Simulation summary

compound & space group & system & method & remark & result \\
\hline
gaseous BClI2⁺ & - & doublet, rearranged, cation of: chlorodiiodoborane & ωB97X-D3(BJ) & - & energy of zero-point vibrations 0.161 eV \\
gaseous SiMeCl3⁺ & - & doublet, cation of: trichloro(methyl)silane & ωB97X-D3(BJ) & - & energy of zero-point vibrations 1.103 eV; smallest harmonic wavenumber 132 1/cm; highest harmonic vibrational frequency 3244 1/cm \\
bare α-quartz SiO2(0001), closed by siloxane bridges & - & recoil ejection of O from the surface, kick 50° from the outward normal at a random open azimuth to the O atom, which has 2 O-Si bonds to the surface and is outermost, 1.44 nm² cell at 0 K, one trajectory after a recoil of 12.07 eV & r²SCAN molecular dynamics & - & restoring force on O at 6.94 fs 5.15 eV/Å; restoring force on O at 17.83 fs 3.18 eV/Å; restoring force on O at 35.72 fs 0.20 eV/Å; restoring force on O at 53.55 fs 0.08 eV/Å; restoring force on O at 71.55 fs 0.06 eV/Å \\
Ti substituting for Si at the coincidence interface of C54 TiSi2(001) with Ta-terminated WC-type TaN(0001) & - & antisite coverage of one per 1.38 nm², surface unit cells matched 7:19, relative rotation 4.2°, -1.2% and -1.8% strain on TaN, a < b < c setting & RPBE & the same calculation in r2SCAN missed its lab check; an idealized interface, with no sites tried inside the TaN; the conductor would break within itself first & work-of-separation change per antisite atom, Rice–Wang, TiSi2 fracture surface (embrittling if negative) -0.62 eV \\
the gas-phase dissociative electron attachment e⁻ + SnClI → SnCl⁻ + I & - & - & PBE0-D3(BJ)//ωB97X-D3(BJ) & not checked against measurements & 0 K thermochemical limit for the reaction 1.38 eV \\
B2 nickel monoaluminide & Pm-3m, no. 221 & - & LAK & not checked against measurements & Sharvin conductance per unit area through the (001) plane 0.979 ×10¹⁵ S/m²; Sharvin conductance per unit area through the (110) plane 1.03 ×10¹⁵ S/m²; Sharvin conductance per unit area through the (111) plane 1.08 ×10¹⁵ S/m²; ballistic conductance per area, mean over all planes 1.03 ×10¹⁵ S/m² \\
freestanding (-111)-oriented monoclinic Hf0.5Zr0.5O2 (P21/c) thin film with a thickness of 6 cation layers & - & Hf and Zr in alternate planes, bare, doped with 1 Ti for Hf per 44 Å² cell, dopants in the outermost cation layer & r²SCAN+rVV10 & this method missed its lab check & segregation energy ΔE_seg with respect to the slab's middle layers (negative values favour segregation) -0.269 eV per Ti \\
Ir(C2H4)2(acac) adsorbed on Ir(111) & - & acac: acetylacetonate & rev-vdW-DF2 & - & nearest-neighbour distance from adsorbate Ir to surface Ir 2.76 Å; smallest bond length between C of the adsorbate and Ir of the surface 2.17 Å; smallest bond length between O of the adsorbate and Ir of the surface 2.04 Å; r_max(Ir–C), adsorbate-internal bonds 2.18 Å; longest C–C bond in the adsorbed species 1.52 Å; r_max(Ir–O), adsorbate-internal bonds 2.20 Å \\
aqueous oxidation of the Si-Si bond of SiF-Si at a corner of a ten-atom cage cut from silicon and capped with H, as on a (111) face (a cluster model of silicon) by H2O2 & - & stepwise oxidation mechanism, 3 additional explicit waters, etchant concentration 1 mol/L & ωB97M-V/SMD//B3LYP-D4 & this method missed its lab check & Gibbs free energy of association of the separated reactants into the reactant complex at 25 °C 28.7 kJ mol⁻¹; G(adduct intermediate) − G(separated reactants) at 25 °C 75.2 kJ mol⁻¹; G(TS2) − G(separated reactants) at 25 °C (TS2: Si–O formation, Si–Si and O–O cleavage, 2 H transfers) 87.4 kJ mol⁻¹; G(product complex) − G(separated reactants) at 25 °C -475.3 kJ mol⁻¹ \\
gaseous TiCl3(NEtMe)⁺ & - & doublet, cation of: trichloro(ethylmethylamido)titanium & ωB97X-D3(BJ) & the ion is at best metastable & Ti Hirshfeld charge 0.52 e; Hirshfeld atomic charge of each Cl -0.03 e; Hirshfeld charge on the NEtMe ligand 0.55 e; Hirshfeld spin population on the Ti atom 0.02; spin population (Hirshfeld) of each chlorine atom 0.03; spin population on the NMeEt fragment from Hirshfeld analysis 0.93 \\
pair of neutral H and Al atoms in vacuum & - & energy: CM frame, scattering: classical, potential: repulsive part, state: lowest found & scalar-relativistic MP2 & not checked against measurements & transport cross-section σtr at E = 100 eV 0.643 Å²; transport cross-section σtr at E = 300 eV 0.226 Å²; transport cross-section σtr at E = 1000 eV 0.0631 Å² \\
pair of neutral P and K atoms in vacuum & - & energy: CM frame, scattering: classical, potential: repulsive part, state: lowest found & scalar-relativistic Hartree-Fock & not checked against measurements & transport cross-section σtr at E = 100 eV 3.47 Å²; transport cross-section σtr at E = 300 eV 1.93 Å²; transport cross-section σtr at E = 1000 eV 0.820 Å²; transport cross-section σtr at E = 3000 eV 0.352 Å² \\
reaction HCOOH* → HCO* + OH* on Ru(10-15) precovered with 0.6 cymene per nm² & - & 1.69 nm² cell, cymene: p-cymene & harmonic transition-state theory on r²SCAN+rVV10//rev-vdW-DF2 & the same calculation in rev-vdW-DF2 missed its lab check on clean surfaces' barriers; an adsorbed state may be short-lived; the search may have missed a lower arrangement of the layer & log10 of the rate constant of the forward reaction in s⁻¹ at 200 °C 7.4; log10 of the rate constant of the forward reaction in s⁻¹ at 300 °C 8.5; log10 of the rate constant of the forward reaction in s⁻¹ at 400 °C 9.2 \\
clean CoSi2(111) surface with Si–Co–Si trilayer termination & - & surface Co atom (bonded to H and 7 Si; 0.5 Å below the adsorbate-free surface's top heavy atom) beside adsorbed atomic H, θ = 0.91 nm⁻² & RPBE ΔSCF on r²SCAN+rVV10 geometries & its lab check passed, but had no case like this; its calibration, in a metal, may not carry over & Co 2p3/2 binding energy (referenced to the Fermi level, calibrated to one measured line) 778.47 eV \\
Sc solute at the Σ9 (221)[1-10] STGB in fcc Cu & - & Cu-site substitution, solute areal density 2.61 nm⁻² & r²SCAN + Landauer transport & this method missed its lab check on pure metals' clean boundaries; the solute changed the boundary's structure; may not be converged & solute contribution to the specific grain boundary resistance 0.119 fΩ m²; RA 0.369 fΩ m²; electron reflection coefficient R (mean) 29.6 %; ballistic Landauer conductance per unit area 0.8021 ×10¹⁵ S/m² \\
hexagonal La2O3 & P-3m1 & Al on La's site, net spin 0 μB at charge 0 and 1 μB at charge -1 & HISS & depends on the cell's size; such values missed their lab check & Franck–Condon energy EFC in final charge state 0, from the ground-state geometry of initial charge state -1 1.12 eV; HR factor, q = 0, starting at the q = -1 geometry 34; accepting-mode phonon energy ħΩ for charge state 0, along the 0/-1 configuration coordinate 28 meV; accepting-mode phonon energy ħΩ for charge state -1, along the 0/-1 configuration coordinate 27 meV \\
WO3 (tungsten trioxide) & P21/c, no. 14 & niobium incorporated on the tungsten sublattice (Nb_W) & r2SCAN & this charge state isn't settled & QTAIM charge of the Nb atom with the defect in the +2 charge state 2.86 e; QTAIM charge of the Nb atom with the defect in the -1 charge state 2.90 e \\
Mo(CO)5 adsorbed on Mo(321) & - & - & rev-vdW-DF2 & this method missed its lab check & formation energy relative to Mo(s), CH4(g), H2O(g) and H2(g) 4.45 eV \\
the reaction N(CH3)3* → CH3N(CH2)CH3* + H* on Rh(111) & - & - & harmonic transition-state theory on optB88-vdW//rev-vdW-DF2 & the same calculation in rev-vdW-DF2 missed its lab check on barriers & log10 of the rate constant of the forward reaction in s⁻¹ at 200 °C 5.6; log10 of the rate constant of the forward reaction in s⁻¹ at 300 °C 6.8; log10 of the rate constant of the forward reaction in s⁻¹ at 400 °C 7.7; log10(k_rev/s⁻¹) at 300 °C, per site at unit coverages 5.4; log10 γ at 300 °C, γ = reaction probability per gas-surface collision 0.0 \\
InGaZnO4 & P2/m & Al on Zn's site next to N on O's site, with its cations ordered, in its lowest form at each charge & r2SCAN & its two charges lie on unlike sites or axes; not checked against measurements & ε(0/+1) − Ev 0.51 eV; dε(+1/0)/dP, referenced to the VBM -22 meV/GPa; rate of change with pressure of EC − ET for the (+1/0) level 42 meV/GPa \\
dissociative (e,2e) ionization of gas-phase Pd(CO)4 to CO⁺ and neutral Pd(CO)3 & - & - & PBE0-D3(BJ)//ωB97X-D3(BJ) & not checked against measurements & 0 K thermochemical limit for the reaction 14.45 eV \\
amorphous mixed oxide of indium, gallium and zinc in the atomic proportions 5:1:6 & - & O atom (bonded to 3 In and 1 Ga; to 2 In and 1 Ga without the defect; 3.19 Å from the defect) at an O vacancy (charge +2; the missing O was bonded to 1 In, 1 Ga and 1 Zn; nearest metals Zn at 2.4 Å, Ga at 2.7 Å, In at 2.8 Å, Zn at 3.2 Å and Zn at 3.3 Å) & LAK on r²SCAN geometries & such values missed their lab check; a learned potential made the glass & oxygen-17 quadrupolar coupling C_Q 4.10 MHz \\
germanium-doped InP (F-43m) with a dopant concentration of 3.1×10²⁰ atoms/cm³ (1.56% of the indium replaced) & - & ordered neutral dopants, r2SCAN+rVV10 lattice parameters of the pristine host, spin-orbit coupling neglected & LAK on r²SCAN geometries & not checked against measurements; its carriers are neither clearly free nor bound & energy shift of the top of the valence band on doping, with the cores of the host atoms lined up -0.015 eV; VBM spectral weight 99 %; Ge contribution to the valence band maximum 0.1 %; minority-minus-majority spin splitting of the valence band maximum (VBM) 0.003 eV \\
RuAl (ruthenium aluminide) & Pm-3m, no. 221 & free-standing wire, 1.33 nm across and running along [111],, wire stoichiometry Al27Ru27, 54 atoms in the 1D unit cell, temperature 300 K, axial current flow & RPBE on rescaled r²SCAN geometries & not checked against measurements; functionals differ widely on its moments; the k-mesh may miscount a channel & ballistic conductance at E − EF = -0.2 eV 9.52 G₀; ballistic conductance at E − EF = -0.1 eV 10.1 G₀; ballistic conductance at E − EF = +0.1 eV 11.0 G₀; ballistic conductance at E − EF = +0.2 eV 8.06 G₀ \\